* Heusler ScPd2In, (110) face, 4.6 Å film: r2SCAN+SOC workfunction 3.84 eV
* Mg2Ir5CoB2 [P4/mbm], neutral H interstitial, 40-atom cell, from the pure elements: optB88-vdW (remark: doubtful: it includes the strain energy of another functional's geometry) defect formation enthalpy ΔH_f 0.30 eV
* Cs3CdCl5 [I4/mcm], neutral Cd-site vacancy, 36-atom cell, from the pure elements: PBEsol defect formation enthalpy ΔH_f 4.65 eV
* Mg4CuO5 [I4/mmm], (110) face, 6.3 Å film: HSE06 valence band maximum below the vacuum level 4.23 eV
* Co3Ni3Cu4 [P3m1]: LDA near-Fermi-level density of states (DOS, window half-width ≈ 0.4 eV) 0.920 states/eV per atom, spin polarization P close to the Fermi level -40.29 %, highest spin moment of any atom 1.592 μB
* ZrRuRhGa [F-43m]: r2SCAN near-Fermi-level density of states (DOS, window half-width ≈ 0.4 eV) 0.141 states/eV per atom
* Pd2Au8Al [C2/m]: PET-MAD-S 1.6 (machine-learned potential) lowest optical phonon frequency at Γ (imaginary shown as negative) 37.93 cm^-1
* CuNi2Au3Ag3In6 [R3]: BLYP near-Fermi-level density of states (DOS, window half-width ≈ 0.4 eV) 0.404 states/eV per atom